First-principles data

Formula  Symmetry  System  Theory  Remark  ΔE for the lowest-energy site swap of two unlike atoms [eV]
Ni9BC4N  P3m1, trigonal  elements: metals  r²SCAN  -  6.30
CuInHfSe3  Cmcm, orthorhombic  elements: metals  r2SCAN+rVV10  -  2.04
Rb2InIrTe2S2  R-3m, rhombohedral  elements: metals  r2SCAN+rVV10  -  1.59
Heusler Ru2TiSn  -  elements: metals  r²SCAN  -  1.32
osarsite (OsAsS)  P21/c  elements: metals  r²SCAN  -  5.79
ThOs2P2  C2/c, monoclinic  -  r²SCAN  -  3.41
Mo2Te3Se  Cmce, orthorhombic  elements: metals  r2SCAN+rVV10  -  6.22
Mn2Co4AlAs  I4_1/amd, tetragonal  elements: metals  r²SCAN  -  0.25
La3Rh3Si2  Pnma  -  r²SCAN  -  1.38
HgMoTe2  P63/mmc  elements: metals  r2SCAN+rVV10  -  1.65
MnRhSb  F-43m, cubic  elements: metals  r²SCAN  -  1.22
BaAl4  I4/mmm, tetragonal  elements: metals  GGA-PBEsol  -  3.30
Mn3Al2B  P4_132, cubic  elements: metals  r²SCAN  -  0.94
Mg2ZrN2  P-3m1  -  r2SCAN+rVV10  -  0.65
YSi3  I4/mmm, tetragonal  elements: metals  r²SCAN  -  2.68
MoPt3  C2/m, monoclinic  elements: metals  r²SCAN  -  -0.09
Ir3Sn7  Im-3m, cubic  elements: metals  r²SCAN  -  3.64
CsCu2PaS4  C2/m, monoclinic  elements: metals  HSE  another defect is cheaper  2.96
Cu3SbTe4  I-42m  -  r2SCAN+rVV10  another defect is cheaper  1.23
HfCo4Si2  P4_2/mnm, tetragonal  elements: metals  r²SCAN  -  1.39
Mg4Rh7Ge6  Im-3m, cubic  -  r²SCAN  -  1.17
TiMnSi2  Pbam, orthorhombic  elements: metals  r²SCAN  -  1.77
RbCuZrSeS2  Cmcm  elements: metals  HSE  -  2.16
GdTiTaO6 (gadolinium titanium tantalate)  P2_1/c, monoclinic  elements: metals  r²SCAN  -  0.18
Ta3Co4Zn  R-3m, rhombohedral  elements: metals  r²SCAN  -  0.51
MnRh2Zn  Fm-3m, cubic  elements: metals  r²SCAN  -  0.29
Na2MgSi  P6_3/mmc, hexagonal  elements: metals  r²SCAN  -  0.74
Ca5Sn2As6  C2/m, monoclinic  -  r²SCAN  -  1.86
CaCu5-type LaCu5  -  elements: metals  r²SCAN  another defect is cheaper  2.45
CsY2CuSe4  Cmcm, orthorhombic  elements: metals  HSE  another defect is cheaper  2.27
CsIn2AsSe2  P-4m2, tetragonal  elements: metals  r2SCAN+rVV10  -  3.51
Zr2Co3Sn2  Pn-3m, cubic  elements: metals  r²SCAN  -  3.02